Calculated properties

We ran r2SCAN ΔSCF on Si-site Tc (TcSi) in 4H-carborundum (4H polytype, charge -1, on the Si site with 4 C at 1.89 to 1.90 Å, atom: C with 3 Si at 1.83 Å and 1 Tc at 2.03 Å, 2.0 Å from the defect) (remark: such values missed their lab check) and found that its C 1s core-level shift relative to the same site in the perfect crystal is -0.97 eV, its C 1s core-level shift with respect to the site-averaged pristine bulk value is -1.00 eV, its initial-state component of the carbon 1s XPS chemical shift, referenced to the same crystallographic site in the defect-free host is -0.76 eV and its final-state contribution to the C 1s core-level shift relative to the same site in the perfect crystal is -0.21 eV.
We ran HSE06 ΔSCF on r2SCAN geometries on the C-vacancy pair (CB–VN) in hexagonal boron nitride (at the measured lattice, charge 0, atom: C with 2 N at 1.38 Å, part of the defect) (remark: such values missed their lab check) and found that its C 1s BE shift referenced to the carbon-on-nitrogen defect with charge -1 is 5.98 eV.
When a C atom (in C7H9; bonded to 2 H and 2 C) of the adsorbed product of the step Ru(EtCp)2 → Ru(EtCp)* + EtCp* on pristine ruthenium (0001) substrate (coverage 0.99 × 10¹⁴ cm⁻²) is calculated with RPBE ΔSCF on r2SCAN+rVV10 geometries (remark: not checked against measurements; the product may have lower forms), the core-level C 1s binding-energy shift (relative to C bonded to 2 H and 2 C in gaseous Ru(EtCp)2, after adding the adsorbate-free surface's work function) is -0.40 eV.
We ran PBEsol ΔSCF on r2SCAN+rVV10 geometries on a C atom (bonded to O and 2 C; one of 2 alike) of intact adsorbed acetylacetone (enol) on hydroxylated anatase TiO2(001), with 4.7 terminal OH per nm² (coverage 0.78 per nm²) (remark: not checked against measurements; the real surface's full reconstruction is left out; less sure, as electrons probably drifted into a level that the hole pulls down) and found that its core-electron binding-energy shift of C 1s relative to C bonded to O and 2 C in Hacac vapour, C–O 1.25 Å, C–C 1.43 to 1.50 Å is 0.04 eV.
When a C atom (in C6H18N3Ti; bonded to 3 H and N; 5.1 Å above the adsorbate-free surface's top heavy atom; one of 5 alike) of reacted TiCp(NMe2)3 (split into C6H18N3Ti (on Si and Ti) and C5H5 (on Ti)) on pristine C54 TiSi2(001) (coverage 0.64 × 10¹⁴ cm⁻²) is calculated with PBEsol ΔSCF on r2SCAN+rVV10 geometries (remark: not checked against measurements; the thin slab distorts; the surface is metastable, as it has a lower form; other products may be lower; the hole is probably overscreened in this small cell; a charge-transfer final state, so the main line may lie higher), the core-level C 1s binding-energy shift (relative to C bonded to 3 H and N in gaseous TiCp(NMe2)3, after adding the adsorbate-free surface's work function) is -0.87 eV.
We ran HSE06 ΔSCF on r2SCAN+rVV10 geometries on a C atom (in C6H18N3Ti; bonded to 3 H and N; one of 6 alike) of reacted Ti(NMe2)4 (split into C6H18N3Ti (on O and Zn) and C2H6N (on Ga)) on bare, unpassivated amorphous InGaZnO4 (coverage 0.86 × 10¹⁴ cm⁻²) (remark: not checked against measurements; one small patch, and a learned potential made the glass; other products may be lower) and found that its C 1s binding energy shift with respect to C bonded to 3 H and N in gaseous tetrakis(dimethylamido)titanium, average of 8 such atoms is 1.07 eV.
When a C atom (in CH3Cl2Si; bonded to 3 H and Si) of reacted SiMeCl3 (split into CH3Cl2Si (on Hf and O) and Cl (on Hf)) on bare monoclinic HfO2(-111) (coverage 0.76 per nm²) is calculated with r2SCAN ΔSCF on r2SCAN+rVV10 geometries (remark: not checked against measurements; other products may be lower), the core-level C 1s binding-energy shift (relative to C bonded to 3 H and Si in gaseous SiMeCl3) is -0.75 eV, the initial-state part of the C 1s shift (relative to C bonded to 3 H and Si in gaseous SiMeCl3) is 0.25 eV and the final-state (screening) part of the C 1s shift (relative to C bonded to 3 H and Si in gaseous SiMeCl3) is -1.00 eV.
When a C atom (in C5H5; bonded to H and 2 C; one of 4 alike) of reacted MgCp2 (split into C5H5Mg (on N and Si) and C5H5 (on Si)) on clean β-Si3N4(0001) surface (coverage 0.67 × 10¹⁴ cm⁻²) is calculated with HSE06 ΔSCF on r2SCAN+rVV10 geometries (remark: not checked against measurements; the surface is metastable, as it has a lower form; other products may be lower), the C 1s core-level shift (CLS) referenced to the C atom with H, 2 C and Mg neighbors in an isolated MgCp2 molecule is -0.37 eV.
When a C atom (in C12H10Co2O6; bonded to 3 C and Co) of reacted dicobalt hexacarbonyl tert-butylacetylene (rearranged) on hydroxylated monoclinic ZrO2(-111), with 4.5 bridging OH per nm² (coverage 0.75 per nm²) is calculated with PBEsol ΔSCF on r2SCAN+rVV10 geometries (remark: not checked against measurements; other products may be lower), the core-level C 1s binding-energy shift (relative to C bonded to 2 C and 2 Co in gaseous CCTBA) is -0.60 eV.
When a C atom (in C6H16N2Zr; bonded to 3 H and N; one of 2 alike) of the adsorbed product of the step O-H* + O-Zr(NEtMe)3* → (O)2Zr(NEtMe)2* + HNEtMe (earlier: Zr(NEtMe)4 binds at O-H and loses NEtMe as HNEtMe) on amorphous SiO2 with 4.1 OH per nm² (coverage 0.69 per nm²) is calculated with PBEsol ΔSCF on r2SCAN+rVV10 geometries (remark: not checked against measurements; one small patch, and a learned potential made the glass; the surface is metastable, as it has a lower form; the product may have lower forms), the C 1s BE shift relative to the average over 4 C atoms with 3 H and one N neighbor in free Zr(NEtMe)4 molecules is 0.00 eV.
We ran r2SCAN ΔSCF on r2SCAN+rVV10 geometries on a C atom (bonded to 3 H and Si; C-Si 1.85 Å) of intact adsorbed SiMe2(NMe2)2 on amorphous Al2O3 with a surface fluorine density of 7.2 nm⁻² (coverage 0.90 × 10¹⁴ cm⁻²) (remark: not checked against measurements; one small patch, and a learned potential made the glass; the surface is metastable, as it has a lower form) and found that its C 1s binding energy shift relative to C bonded to 3 H and one Si in gas-phase SiMe2(NMe2)2 is 1.62 eV, its C 1s core-level shift in the initial-state approximation, referenced to C bonded to 3 H and Si in gaseous Me2Si(NMe2)2 is 2.36 eV and its final-state contribution to the C 1s binding-energy shift relative to C bonded to 3 H and Si in gas-phase SiMe2(NMe2)2 is -0.74 eV.
We ran RPBE ΔSCF on r2SCAN+rVV10 geometries on a C atom (in C11H10Co2O5; bonded to H, C and 2 Co) of the adsorbed product of the step CCTBA → CO* + C11H10Co2O5* (CCTBA dissociates at its Co-C bond) on pristine aluminum (111) substrate (coverage 0.91 × 10¹⁴ cm⁻²) (remark: not checked against measurements; the product may have lower forms; a charge-transfer final state, so the main line may lie higher) and found that its core-level C 1s binding-energy shift (relative to C bonded to H, C and 2 Co in gaseous CCTBA, after adding the adsorbate-free surface's work function) is -1.89 eV.
We ran HSE06 ΔSCF on a C atom (bonded to 1 C at 1.65 Å and 3 Si at 1.91 to 1.95 Å; bonded to the added C; 5.5 Å into the 4H-SiC from the interface) at C on Si's site (charge 0; 6.8 Å into the 4H-SiC from the interface) in a stack of nitrided SiO2/4H-SiC(11-20) (remark: atoms' shifts narrowly missed their lab check; one small model of the interface) and found that its C 1s XPS chemical shift from the mean binding energy in the defect-free 4H-SiC interior is 0.67 eV.
We ran RPBE ΔSCF on r2SCAN+rVV10 geometries on a C atom (in CH3; bonded to 3 H, and to Pd of the surface) of the adsorbed product of the step AlMe3 → AlMe2* + Me* on pristine palladium (111) substrate (coverage 0.95 × 10¹⁴ cm⁻²) (remark: not checked against measurements; the product may have lower forms) and found that its vacuum-referenced C 1s BE shift (adsorbate-free substrate's work function added) from the vapor-phase AlMe3 value for C with bonds to 3 H and Al is -1.35 eV.
We ran r2SCAN ΔSCF on r2SCAN+rVV10 geometries on a C atom (bonded to 3 H and C; 3.5 Å above the adsorbate-free surface's top heavy atom; one of 3 alike) of intact adsorbed Si(OEt)4 on bare Cu(111) (coverage 0.67 per nm²) (remark: not checked against measurements) and found that its core-level C 1s binding-energy shift (relative to C bonded to 3 H and C in gaseous Si(OEt)4, after adding the adsorbate-free surface's work function) is -0.43 eV, its initial-state part of the C 1s shift (relative to C bonded to 3 H and C in gaseous Si(OEt)4, after adding the adsorbate-free surface's work function) is 1.37 eV and its final-state (screening) part of the C 1s shift (relative to C bonded to 3 H and C in gaseous Si(OEt)4, after adding the adsorbate-free surface's work function) is -1.80 eV.
We ran r2SCAN ΔSCF on r2SCAN+rVV10 geometries on a C atom (in C8H24N4Ta; bonded to 3 H and N; C-N 1.46 Å) of reacted Ta(NMe2)5 (split into C8H24N4Ta (on W) and C2H6N (on W)) on pristine tungsten (110) substrate (coverage 0.88 × 10¹⁴ cm⁻²) (remark: not checked against measurements; other products may be lower) and found that its C 1s XPS chemical shift vs. C bonded to 3 H and N in gas-phase Ta[N(CH3)2]5 (adsorbate-free surface work function added) is -0.18 eV.
When a C atom (in C2H6N; bonded to 3 H and N; C-N 1.44 Å) of the adsorbed product of the step Hf(NMe2)4 → Hf(NMe2)3* + NMe2* on bare AlN(10-10) surface (coverage 1.08 × 10¹⁴ cm⁻²) is calculated with HSE06 ΔSCF on r2SCAN+rVV10 geometries (remark: not checked against measurements; the product may have lower forms), the C 1s core-level shift (CLS) vs. C bonded to 3 H and N in gas-phase TDMAH, averaged over 8 such atoms is -0.49 eV.
When a C atom (bonded to 2 H, N and C; one of 4 alike) of intact adsorbed Hf(NEtMe)4 on pristine iridium (111) substrate (coverage 0.63 × 10¹⁴ cm⁻²) is calculated with RPBE ΔSCF on r2SCAN+rVV10 geometries (remark: not checked against measurements; a charge-transfer final state, so the main line may lie higher), the core-level C 1s binding-energy shift (relative to C bonded to 2 H, N and C in gaseous Hf(NEtMe)4, after adding the adsorbate-free surface's work function) is 0.15 eV.
We ran PBEsol ΔSCF on r2SCAN+rVV10 geometries on a C atom (bonded to H, 2 C and Co; one of 5 alike) of intact adsorbed CoCp(CO)2 on bare MgO(100) surface (coverage 0.71 × 10¹⁴ cm⁻²) (remark: not checked against measurements; less sure, as electrons probably drifted into a level that the hole pulls down) and found that its core-level C 1s binding-energy shift (relative to C bonded to H, 2 C and Co in gaseous CoCp(CO)2) is -0.43 eV.
We ran r2SCAN ΔSCF on r2SCAN+rVV10 geometries on a C atom (in C8H25HfN4; bonded to 3 H and N; one of 8 alike) of reacted Hf(NMe2)4 (turned into C8H25HfN4 (with H from the slab, on O)) on ZnO(10-10) (wurtzite), hydroxylated, with 3.0 terminal OH/nm², 3.0 bridging OH/nm² and 3.0 H2O/nm² (coverage 0.75 × 10¹⁴ cm⁻²) (remark: not checked against measurements; other products may be lower) and found that its C 1s core-level shift (CLS) vs. C bonded to 3 H and N in gas-phase TDMAH, averaged over 8 such atoms is -0.58 eV, its initial state contribution to the C 1s XPS shift relative to C bonded to 3 H and N in Hf(NMe2)4 vapour, mean of 8 such atoms is 0.19 eV and its screening (final-state) component of the C 1s XPS shift relative to the 8-atom average for C bonded to 3 H and N in free Hf[N(CH3)2]4 molecules is -0.77 eV.
When a C atom (bonded to H and 2 C, and to Si of the surface; one of 2 alike) of intact adsorbed aniline on bare Si(100) in the p(2×2) buckled-dimer reconstruction (coverage 0.85 × 10¹⁴ cm⁻²) is calculated with PBEsol ΔSCF on r2SCAN+rVV10 geometries (remark: not checked against measurements), the core-level C 1s binding-energy shift relative to C bonded to H and 2 C in gaseous aniline, a mean over 2 such atoms is -0.24 eV.
We ran RPBE ΔSCF on r2SCAN+rVV10 geometries on a C atom (bonded to 2 C and O) of intact adsorbed hexafluoroacetylacetone (enol) on TiN(111) with a complete NH monolayer at the would-be N positions (coverage 1.08 × 10¹⁴ cm⁻²) (remark: not checked against measurements; an idealized termination; a bond of the surface opens) and found that its core-level C 1s binding-energy shift (relative to C bonded to O and 2 C in gaseous Hhfac, 1.23, 1.43 and 1.54 Å from its heavy neighbours, after adding the adsorbate-free surface's work function) is -5.63 eV.
We ran RPBE ΔSCF on r2SCAN+rVV10 geometries on a C atom (bonded to H and 2 C) of intact adsorbed PhSH on pristine cobalt (0001) substrate (coverage 1.19 × 10¹⁴ cm⁻²) (remark: not checked against measurements; at best metastable, as a reacted form is lower) and found that its core-level C 1s binding-energy shift (relative to C bonded to H and 2 C in gaseous PhSH, 1.39 and 1.39 Å from its heavy neighbours, after adding the adsorbate-free surface's work function) is -0.54 eV.
We ran r2SCAN ΔSCF on r2SCAN+rVV10 geometries on a C atom (bonded to 3 H and Si; one of 3 alike) of intact adsorbed SiHMe3 on bare Ge(100) in the p(2×2) buckled-dimer reconstruction (coverage 0.78 × 10¹⁴ cm⁻²) (remark: not checked against measurements) and found that its core-level C 1s binding-energy shift (relative to C bonded to 3 H and Si in gaseous SiHMe3) is -0.74 eV, its initial-state part of the C 1s shift (relative to C bonded to 3 H and Si in gaseous SiHMe3) is 1.04 eV and its final-state (screening) part of the C 1s shift (relative to C bonded to 3 H and Si in gaseous SiHMe3) is -1.78 eV.